Task: estimate the r²SCAN+rVV10//rev-vdW-DF2 result for the reaction cyclo[CCCHCHCHCH]* → CCHCHCHCHC* on Mo/Si-terminated tetragonal MoSi2(110) (remark: not checked against measurements).
Answer: energy of reaction with all species adsorbed separately -0.27 eV

Task: estimate the HSE06 result for F on O's site next to Nb on Zr's site in monoclinic ZrO2 (space group P21/c) (charge +1, spin 1/2, on the O site with 3 Zr at a mean 2.09 Å, about C1 symmetry, nucleus: Nb with 6 O at 1.99 to 2.22 Å and 1 F at 2.23 Å, part of the defect and with the most spin) (remark: transition-metal guests' couplings missed their lab check; the orbital term is left out, and may be large).
Answer: axial part (A∥ − A_iso)/2 of the niobium-93 hyperfine tensor -110 MHz